{"formula": "InN", "case": "Nb replacing In, 1 in every 18 substituted", "xc": "r2SCAN", "lattice constant a [Å]": 3.550, "lattice constant c [Å]": 5.751, "mean distance from the doped site to its 4 nearest neighbours [Å]": 1.971, "change in volume per atom [%]": 0.621}